{"formula": "bixbyite indium oxide", "sg": "Ia-3, #206", "case": "Ni_In defect, In site with O coordination number 6 and average bond distance 2.18 Å, supercell moment 1 μB for charge 0, 2 μB for charge -1", "xc": "HSE06 + one-dimensional multiphonon theory", "remark": "such values missed their lab check badly, and real capture can be far faster", "σn (direct multiphonon, 300 K, q = 0) [cm²]": 8.9e-16, "σn (direct multiphonon, 150 K, q = 0) [cm²]": 1.5e-15, "σn (direct multiphonon, 450 K, q = 0) [cm²]": 6.3e-16, "Cn (300 K, direct multiphonon capture, defect charge q = 0 before capture) [cm³/s]": 2.2e-08, "Ea of the electron capture cross section around 300 K, defect initially in charge state 0 [eV]": -0.02}
{"formula": "dissociative (e,2e) reaction of gas-phase TiS yielding Ti⁺ and atomic S", "xc": "r2SCAN-D4//ωB97X-D3(BJ)", "remark": "not checked against measurements", "thermochemical threshold at 0 K [eV]": 11.65}
{"formula": "gas-phase dissociative ionization e⁻ + Si(vinyl) → Si + C2H3⁺ + 2 e⁻", "xc": "ωB97M-V//ωB97X-D3(BJ)", "remark": "not checked against measurements", "thermochemical threshold at 0 K [eV]": 11.97}
{"formula": "gaseous Fe(CO)3(NMe3)", "case": "name: tricarbonyl(trimethylamine)iron", "xc": "ωB97M-V//ωB97X-D3(BJ)", "remark": "not checked against measurements", "vertical ionisation energy (VIE) [eV]": 6.66}
{"formula": "gas-phase dissociation Nb(OEt)5⁻ → Nb(OEt)4 + OEt⁻", "xc": "ωB97M-V//ωB97X-D3(BJ)", "remark": "not checked against measurements", "reaction energy for dissociation at 0 K [eV]": 2.95}
{"formula": "adsorbate-free MgO(100)", "case": "etch step CHF3(g) → CHF2 (on 1 Mg and 1 O) + F (on 1 Mg) (CHF3 breaking its C-F bond), 1.41 nm² surface cell", "xc": "rev-vdW-DF2//r2SCAN+rVV10", "remark": "not checked against measurements", "pre-reaction adsorption energy (negative = favorable) [eV]": -0.26, "energy of reaction (infinitely separated reactants to product) [eV]": -0.11}
{"formula": "a-SiO2 (4.1 OH/nm²)", "case": "inhibitor layer of FC6H4NH2 (bound by FC6H4NH2 + OH* → C6H5NF* + H2O), 1.45 nm² supercell", "xc": "rev-vdW-DF2//r2SCAN+rVV10", "remark": "r2SCAN+rVV10 missed its lab check on layers' densities and losses; one patch of a glass that a learned potential made; the full layer is unfavourable at 200 °C and 100 Pa; the slab has a lower form; this layer may not form", "mean reaction energy of the molecules added between 2.8 and 3.4 per nm² [eV]": 0.29, "mean reaction energy of the molecules added between 3.4 and 4.1 per nm² [eV]": 0.91}
{"formula": "Ru(0001), with a quarter layer of O in hcp hollows (2×2)", "case": "intact adsorbed AlMe3, coverage 0.99 per nm²", "xc": "r2SCAN on r2SCAN+rVV10 geometries", "remark": "partly dissociated, with a bond stretched by over 18%; at best metastable, as a reacted form is lower", "work function Φ of the adsorbate/substrate system [eV]": 4.57}
{"formula": "Si44N62H26 model of a-SiN:H with 20% hydrogen content", "case": "one NO molecule, at the bottleneck of one simulation cell, in a ring of 8 Si and 8 N, centered 1.18 Å from the nearest atom of the unperturbed glass, shortest N–N contact 1.94 Å", "xc": "r2SCAN+rVV10", "remark": "the glass is a bond-switching model; the search can miss sites where the gas takes an electron or reacts; for the intact gas, which may also react with the glass; the gas is partly an ion, which semilocal DFT favours", "length of the activated jump [Å]": 4.9, "max. net displacement of a matrix atom in the diffusion jump [Å]": 0.5, "barrier height of that single hop above the higher of its two minima, at coarser numerical settings [eV]": 0.80, "diffusion barrier of that individual hop from its more stable site, with coarser settings [eV]": 1.36}
{"formula": "SiO2 on Si3N4", "case": "O atom (bonded to 2 Si at 1.61 Å with an angle of 143°; 5.2 Å into the amorphous SiO2 from the interface) in a stack", "xc": "HSE06 ΔSCF", "remark": "atoms' shifts narrowly missed their lab check; one small model of the interface", "O 1s core-level shift with respect to the mean binding energy in the a-SiO2 interior [eV]": -0.10}
{"formula": "gaseous Zn(CF3)⁻", "case": "singlet, anion of: (trifluoromethyl)zinc", "xc": "ωB97X-D3(BJ)", "Zn–C distance [Å]": 2.302}
{"formula": "a-HfO2 (6.7 OH/nm²)", "case": "reaction [C5H7O2]* + HfCp2Me2 → Me* + [C5H7O2]Hf(C5H5)2Me* (HfCp2Me2 = bis(cyclopentadienyl)dimethylhafnium) at a full inhibitor layer of acetylacetone (enol) (bound by Hacac + OH* → C5H7O2* + H2O; 3.3 per nm²), 1.19 nm² supercell", "xc": "ωB97M-V//r2SCAN+rVV10", "remark": "not checked against measurements; a product has no bond to the surface, and might desorb; one patch of a glass that a learned potential made", "ΔE, separated reactants → adsorbed products [eV]": -0.26}
{"formula": "MoSi2 (molybdenum disilicide)", "sg": "I4/mmm, #139", "case": "Sn_Mo defect, chemical potentials bounded by the elemental phases or spontaneous vacancy formation, competing compounds not considered", "xc": "r2SCAN meta-GGA", "remark": "not checked against measurements; may not be converged with the cell's size", "dissolution energy of Sn from bulk Sn (Mo-rich) [eV]": 6.41, "dissolution energy of Sn from bulk Sn (Si-rich) [eV]": 5.00}
{"formula": "gaseous As(OH)⁺", "case": "doublet, cation of: hydroxoarsenic", "xc": "ωB97X-D3(BJ)", "harmonic vibrational frequency of mode 1 of 3 (ascending order) [cm⁻¹]": 808, "harmonic vibrational frequency of mode 2 of 3 (ascending order) [cm⁻¹]": 901, "harmonic vibrational frequency of mode 3 of 3 (ascending order) [cm⁻¹]": 3702}
{"formula": "MoH2Cp adsorbed on Mo/N-terminated β-Mo2N(001)", "xc": "rev-vdW-DF2", "q_Bader(ads) [e]": -0.41, "Δφ on adsorption at 1.08 nm² per adsorbate [eV]": -0.31, "highest harmonic vibrational frequency of the adsorbate [cm⁻¹]": 3157}
{"formula": "MoF2(ads) on Mo3Si(110) with Si termination", "xc": "rev-vdW-DF2", "shortest Mo_ads–Mo_surf distance [Å]": 2.50, "shortest Mo–Si bond length between adsorbate and surface [Å]": 2.51, "adsorbate Mo–F bond length [Å]": 1.90}
{"formula": "the reaction 1/2 [RhCl(PF3)2]2(g) + 1/10 Si2H6(g) → Rh(s) + 2 PF3(g) + 1/5 SiCl2(g) + 3/5 HCl(g)", "xc": "RPBE//rev-vdW-DF2", "remark": "this method missed its lab check, putting depositions too far uphill", "ΔE_rxn (electronic) [eV]": 0.88, "ΔG_rxn (200 °C, each gas at 1 bar) [eV]": -0.93, "ΔG_rxn (300 °C, each gas at 1 bar) [eV]": -1.27, "ΔG_rxn (400 °C, each gas at 1 bar) [eV]": -1.61}
{"formula": "amorphous In-Ga oxide (In:Ga = 2:1)", "case": "O atom (bonded to 3 In and 1 Ga; 2.89 Å from the defect) at an O vacancy holding one H (charge +1; as H on metal; the missing O was bonded to 1 In and 2 Ga; nearest metals Ga at 2.1 Å, Ga at 2.5 Å, In at 3.1 Å, Ga at 3.2 Å and Ga at 3.6 Å)", "xc": "r2SCAN meta-GGA", "remark": "not checked against measurements; a learned potential made the glass; without the cell's charged background, about 0.2 eV higher per unit of positive charge; with the core hole its sign may differ", "O 1s binding energy shift in the initial-state approximation, relative to the O mean in the pristine film [eV]": 0.27, "O 1s binding energy shift without final-state effects, relative to the same atom in the absence of the defect [eV]": 0.01}
{"formula": "InGaZnO4 with an amorphous structure", "case": "In atom (bonded to 6 O; 2.51 Å from the defect) at interstitial H (charge -1; as a hydroxyl; nearest metals In at 2.5 Å, In at 2.5 Å, In at 2.6 Å, Zn at 2.9 Å and Ga at 3.1 Å)", "xc": "r2SCAN meta-GGA", "remark": "not checked against measurements; a learned potential made the glass; metals trap two of the electrons, and in HSE06 such forms are almost never as stable as charge +1; includes a lasting rearrangement of the glass; without the cell's charged background, about 0.2 eV higher per unit of positive charge; with the core hole its sign may differ", "In 1s binding energy shift in the initial-state approximation, relative to the In mean in the pristine film [eV]": 0.21, "In 1s binding energy shift without final-state effects, relative to the same atom in the absence of the defect [eV]": 0.55}
{"formula": "SiCl2OH(a) → SiClOH(a) + Cl(a) on the Si-terminated (112) face of the tetragonal polymorph of WSi2", "xc": "harmonic transition-state theory on RPBE//rev-vdW-DF2", "remark": "the saddle is mainly another motion than the bond's breaking", "log10 k_fwd (s⁻¹) at 200 °C": 9.7, "log10 k_fwd (s⁻¹) at 300 °C": 10.2, "log10 k_fwd (s⁻¹) at 400 °C": 10.6, "log10(k_rev/s⁻¹) at 300 °C, per site at unit coverages": 5.7}
{"formula": "CaTiO3 (perovskite, 8 f.u. cell, 7 Zr in place of Ti)", "case": "one SQS realization, zero-stress geometry, s.g. P-1", "xc": "HSE06 on r2SCAN+rVV10 geometries", "remark": "not checked against measurements", "theoretical band gap [eV]": 4.93}
{"formula": "RuO4/Si(111):CH3, with each top-layer Si bonded to a single CH3", "case": "molecularly adsorbed at 0.87 per nm²", "xc": "r2SCAN+rVV10", "remark": "the gap nearly closes, so it's sensitive to the cell and method; at best metastable, as a reacted form is lower in r2SCAN+rVV10", "distortion energy of the surface on adsorption [eV]": 0.01, "molecular deformation energy on adsorption [eV]": 0.03, "interaction energy (E_int) of the distorted fragments, adsorbate and surface [eV]": -0.62, "ΔEc,nl on adsorption (nonlocal dispersion term) [eV]": -0.18, "change in zero-point energy upon adsorption [eV]": -0.02, "highest harmonic wavenumber of the adsorbate [cm⁻¹]": 966}
{"formula": "HCl + Ge(OH)3(OGeH3) reaction yielding GeH3(OH) + GeCl(OH)3 in water", "case": "undissociated species, c = 1 mol/L, pure H2O as implicit solvent only", "xc": "LC-ωPBE-D3(BJ)/SMD//B3LYP-D4", "remark": "checked against only a few measurements", "free energy of reaction ΔGr (T = 25 °C) [kJ mol⁻¹]": -25.3}
{"formula": "sapphire (alumina)", "case": "Ir_Al defect, neutral defects, 1 × 10²⁰ cm⁻³, 300 K, RTA", "xc": "HSE06 (partly with r2SCAN force constants) + T-matrix and Boltzmann transport", "remark": "the same calculation in r2SCAN missed its lab check", "phonon frequency at 50% cumulative lattice thermal conductivity [THz]": 4.7, "MFP at the 50% point of the phonon thermal conductivity accumulation function [nm]": 26}
{"formula": "gas-phase dissociative ionization e⁻ + SeHMe → SeH + CH3⁺ + 2 e⁻", "xc": "ωB97M-V//ωB97X-D3(BJ)", "remark": "not checked against measurements", "thermochemical threshold at 0 K [eV]": 12.36}
{"formula": "Si3N4", "sg": "P63/m", "case": "β-Si3N4-type structure, in biaxial tension in (0001), equal strains in the plane, free along its normal", "xc": "r2SCAN meta-GGA", "relative volume change at 0.8% biaxial strain [%]": 1.3, "relative volume change at 2% biaxial strain [%]": 3.3, "relative volume change at 4% biaxial strain [%]": 6.8, "relative volume change at 6% biaxial strain [%]": 10.5, "relative volume change at 8% biaxial strain [%]": 14.4, "relative volume change at 10% biaxial strain [%]": 18.4}
{"formula": "SiC (silicon carbide)", "sg": "P63mc, #186", "case": "4H, uniaxial tensile stress along [2-1-13]", "xc": "RPBE", "σ_true at 15% tensile strain [GPa]": 44.5, "σ_true at 16.1% tensile strain [GPa]": 44.7, "σ_true at 17.5% tensile strain [GPa]": 44.3, "σ_true at 20% tensile strain [GPa]": 40.3}
{"formula": "reaction PFBr(g) + e⁻ → PBr⁻(g) + F(g)", "xc": "CCSD(T)//ωB97X-D3(BJ)", "remark": "not checked against measurements", "thermochemical threshold at 0 K [eV]": 3.45}
{"formula": "zinc-blende aluminum antimonide", "case": "O_i defect, q = -2, defect density 1×10²⁰ cm⁻³, without phonon-carrier scattering", "xc": "HSE06 (partly with r2SCAN force constants) + T-matrix and Boltzmann transport", "remark": "the same calculation in r2SCAN missed its lab check on dopants that give free carriers; the defect's scattering is probably a little low", "relative lowering of the 300 K lattice thermal conductivity [%]": 71, "added lattice thermal resistivity Δ(1/κL) at room temperature [m K/kW]": 36}
{"formula": "clean (100) surface of TiN", "case": "reaction [CH3O]* + Mo(NtBu)2(NMe2)2 → NMe2* + [CH3O]Mo(NtBu)2(NMe2) (Mo(NtBu)2(NMe2)2 = bis(tert-butylimido)bis(dimethylamido)molybdenum) at a full inhibitor layer of trimethoxy(propyl)silane (bound by Si(nPr)(OMe)3 → SiC5H13O2* + CH3O*; 1.7 per nm²), surface cell area 1.78 nm², p = 10 Pa", "xc": "transition-state theory on rev-vdW-DF2//r2SCAN+rVV10", "remark": "not checked against measurements; a higher saddle may lie on the way; an unconfirmed saddle; its electronic state is in doubt; with estimated vibrations", "log10 of the net rate per site in s⁻¹ at 150 °C, ignoring competing reactions": -24.1, "log10 of the net rate per site in s⁻¹ at 250 °C, ignoring competing reactions": -20.9, "log10 of the net rate per site in s⁻¹ at 350 °C, ignoring competing reactions": -18.7}
{"formula": "Ta2N", "sg": "P-3m1", "case": "randomly placed Ti atoms on Ta sites, 12.1 per 100 lattice sites, or 18% of the Ta sites, atoms at rest, averaged over directions", "xc": "PBEsol + Kubo-Greenwood", "remark": "not checked against measurements; the extrapolation to zero broadening is over 20% unsure", "ρ_res [μΩ-cm]": 9.2, "residual resistivity per unit defect concentration [μΩ cm per % of sites]": 0.76}
{"formula": "a-MoO3 (4.1 OH/nm², model of Mo native oxide) vs. a-HfO2 (6.7 OH/nm²)", "case": "initial uptake of MoO2Cl2 with no inhibitor, precursor supplied at 10 Pa", "xc": "transition-state theory on rev-vdW-DF2//r2SCAN+rVV10 (no better than guessing on published processes)", "remark": "this method missed its lab check on sticking probabilities; first steps on ideal surfaces, not a film's selectivity; one patch of a glass that a learned potential made; the limits are for a further step that takes 1 s or no time; this approach missed its lab check on selectivity; uptake on oxidised Mo is rough", "lower limit of log10 of the uptake rate on oxidised Mo over that on HfO2 at 250 °C": -7.1, "lower limit of log10 of the uptake rate on oxidised Mo over that on HfO2 at 400 °C": -6.4, "lower limit of log10 of the uptake rate on oxidised Mo over that on HfO2 at 550 °C": -5.6, "upper end of the estimated range of log10 of the oxidized Mo to HfO2 uptake rate ratio at 250 °C": -2.2, "upper end of the estimated range of log10 of the oxidized Mo to HfO2 uptake rate ratio at 400 °C": -2.6, "upper end of the estimated range of log10 of the oxidized Mo to HfO2 uptake rate ratio at 550 °C": -2.5}